Simulation summary

BeHgZn3Se5 [C222] (C2-ordered, unlike-pair fraction 40%) was studied in PET-OMat-S (machine-learned potential), where its elastic Debye temperature equals 249.0 K.
PbSi4O9 [C2] was studied in r²SCAN, where its elastic Debye temperature equals 598.8 K.
Within r²SCAN, RhRu4Ni3 [P2/m] is found to have an elastic Debye temperature of 509.0 K.
Within r²SCAN, Sr2RhAl [R3m] is found to have an elastic Debye temperature of 159.1 K.